Calculations on gaseous ZnHMe (name: hydrido(methyl)zinc) with ωB97X-D3(BJ) yield a ZPE of 1.131 eV, a smallest harmonic wavenumber of 435 1/cm and a maximum harmonic vibrational wavenumber of 3130 1/cm.

Calculations on tetragonal AgPt<sub>5</sub>Si (P4/mmm, tetragonal) with RPBE (remark: not checked against measurements) yield a (ħω_p,a)² of 33.0 eV² and a (ħω_p,c)² of 29.1 eV².

Calculations on a freestanding ZrO<sub>2</sub> membrane with (100) faces and 6 cation layers, derived from the antipolar orthorhombic Pbca polymorph (H<sub>2</sub>O adsorbed on both surfaces at 3 per 27 Å² each, indexed to lattice parameters 10.1, 5.3 and 5.1 Å) with r2SCAN+rVV10 (remark: not checked against measurements; some molecules are loosely bound and turn easily; sensitive to the arrangement of H) yield a magnitude of the vacuum-level offset between the two faces of 0.01 eV and a shift in bulk-based ionization potential from the bare-slab value (averaged over both surfaces) of -1.28 eV.

Calculations on lanthanum-doped In<sub>2</sub>O<sub>3</sub> (Ia-3) with [La_In] = 1.9×10²¹ cm⁻³ (6.25% of that sublattice) (dopants: neutral and periodic, site neighbors: 6 O, lattice: undoped r2SCAN, site symmetry: 2, SOC: off) with TASK on r2SCAN geometries (remark: the same calculation in HSE06 missed its lab check; another form is close in energy, and other methods may prefer it; other states lie between the host-like edges) yield a theoretical ΔE<sub>g</sub> on doping (host-like band edges) of 0.295 eV.

Calculations on the reaction [C5H7O2]* + Mo(CO)6 → [C5H7O2]Mo(CO)5* + CO at a full inhibitor layer of acetylacetone (enol) (bound by Hacac + OH* → C5H7O2* + H2O; 3.6 per nm²) on amorphous Al<sub>2</sub>O<sub>3</sub> film surface with an areal OH density of 7.2/nm² (surface cell area 1.11 nm², p = 10 Pa) with transition-state theory on r2SCAN+rVV10 (remark: not checked against measurements; one patch of a glass that a learned potential made; the slab has a lower form; with estimated vibrations) yield an E<sub>a</sub>(from adsorbed state, 250 °C) in the Arrhenius rate law of 1.25 eV, a log10 of the first-order pre-exponential factor for reaction of the adsorbed species in s⁻¹ at 250 °C of 12.9, a decadic logarithm of the rate coefficient in s⁻¹ for reaction out of the adsorbed state at 250 °C of 0.9, a log10 k<sub>r</sub> (reverse reaction, k<sub>r</sub> in s⁻¹) at 250 °C of 9.2 and a log10 of the reaction probability at 250 °C of -12.0.

Calculations on (2,4-dimethylpentadienyl)(ethylcyclopentadienyl)ruthenium adsorbed on a full inhibitor layer of bis(dimethylamino)dimethylsilane (bound by SiMe2(NMe2)2 → SiC6H17N2* + ½ H2; 1.9 per nm²), less one molecule per cell, on bare ruthenium(0001) (1.57 nm² supercell) with transition-state theory on optB88-vdW//r2SCAN+rVV10 (remark: not checked against measurements; with estimated vibrations) yield an activation energy of non-dissociative desorption at 250 °C (Arrhenius) of 1.28 eV, a log10(k<sub>des</sub>/s⁻¹) for molecular desorption at 150 °C of 3.7, a log10(k<sub>des</sub>/s⁻¹) for molecular desorption at 250 °C of 6.6 and a log10(k<sub>des</sub>/s⁻¹) for molecular desorption at 350 °C of 8.5.

With scalar-relativistic MP2, we obtain for the isolated neutral Se–Se diatomic system (lowest-energy state found, with respect to the isolated atoms) (remark: not checked against measurements) a pair interaction energy at an interatomic distance of 0.7 Å of 580.0 eV, a pair interaction energy at an interatomic distance of 0.8 Å of 336.7 eV, a pair interaction energy at an interatomic distance of 0.9 Å of 206.8 eV, a pair interaction energy at an interatomic distance of 1 Å of 132.1 eV, a pair interaction energy at an interatomic distance of 1.1 Å of 85.63 eV and a pair interaction energy at an interatomic distance of 1.2 Å of 55.15 eV.

Calculations on the gas-phase dissociative ionization e⁻ + ZnEtI → ZnEt⁺ + I + 2 e⁻ with ωB97M-V//ωB97X-D3(BJ) (remark: not checked against measurements) yield a thermochemical threshold E<sub>th</sub>(0 K) of 10.36 eV.